First-principles data

- surface reaction Ru(C2H5)* + O* ⟶ Ru(CH3CH)* + OH* on the Ru(0001) slab: rev-vdW-DF2 C–H distance in the transition state, breaking bond 1.40 Å, dTS(H-O), forming bond 1.26 Å, transition-state imaginary-mode wavenumber with immobile slab atoms, sign dropped 1451 cm-1, q_ads(TS), net Bader charge -0.78 e, zero-point energy contribution to the forward activation barrier -0.16 eV